Simulation summary

Crystal	Space group	Functional	Remark	Enthalpy of mixing ΔH_mix from the P4/mmm end members VCr2Mn3 and VMo2Mn3 [meV atom⁻¹]
Mn3MoCrV	I4/mmm, tetragonal	r2SCAN meta-GGA	doubtful: the cell and its end members may not have kept one structure	15.94